tetragonal ordered MgIn₀.₈Al₀.₂(110) surface (P4/mmm), 4.5 Å thick film / MS-PBEl (remark: doubtful: it includes the strain energy of another functional's geometry) / surface energy: 0.67 J/m2